r2SCAN meta-GGA predicts that Sr9Te2SeC9 in P-62m, hexagonal (in the unit cell of Ca9Te2SeC9) has a hole eff. mass (directional harmonic avg.) of 0.471 m_e.

r2SCAN meta-GGA gives cobalt(III) selenide in P2_1/m, monoclinic an average DOS within approximately ±0.2 eV of the Fermi level of 0.362 states/eV per atom.

r2SCAN-L predicts that FeWTa2 in P4/mmm, tetragonal (AFM stacking of FM (110) layers) has an average DOS within approximately ±0.4 eV of the Fermi level of 0.752 states/eV per atom and a max. atomic spin moment ms of 0.771 μB.

PBEsol+SOC predicts that Sn2Au2Np in I4/mmm, tetragonal (remark: not the ground state) has an average DOS within approximately ±0.2 eV of the Fermi level of 1.651 states/eV per atom, a max. atomic spin moment ms of 3.682 μB and a magnitude of the largest atomic orbital magnetic moment of 4.125 μB.

r2SCAN+D4 predicts that C6Al2Cl10N2S4 in P-1, triclinic (remark: doubtful) has an electron band mass of 2.15 m_e.

TASK predicts that Sr3AsClBr2 in P4/mmm, tetragonal has an electron band mass of 0.44 m_e.

DFT-LDA predicts that Co2NiSn in P4/mmm has an average DOS within approximately ±0.2 eV of the Fermi level of 1.342 states/eV per atom, a ⟨vF⟩ of 1.611 10⁵ m/s, a spin polarization near EF of -63.64 % and a max. atomic spin moment ms of 0.925 μB.

DFT (PBEsol) predicts that yttrium pyrosilicate in Fd-3m, cubic (-0.5% strain applied along the [110] axis) (remark: doubtful) has an electron band mass of 1.22 m_e.

rSCAN predicts that SnCuAg2 in Fm-3m, cubic (pressure: 4 GPa) has an average DOS within approximately ±0.2 eV of the Fermi level of 0.215 states/eV per atom and a ⟨vF⟩ of 12.38 10⁵ m/s.

HISS+SOC gives GaPt6Ge in I-42m, tetragonal an average DOS within approximately ±0.2 eV of the Fermi level of 0.422 states/eV per atom.

DFT (PBEsol) gives OsMnTa2 in P4/mmm, tetragonal a total magnetic moment per atom of 0.06 μ_B/atom.

HSE06 hybrid DFT predicts that SnNiPd2 in P4/mmm, tetragonal has an elastic stiffness coefficient c33 of 243.3 GPa, an elastic stiffness coefficient c44 of 73.72 GPa, a Poisson's ratio (Voigt–Reuss–Hill average) of 0.325, a longitudinal acoustic velocity (polycrystalline average) of 4.862 km s⁻¹, an isotropic aggregate VS of 2.474 km s⁻¹ and an elastic Debye temperature θD of 335.5 K.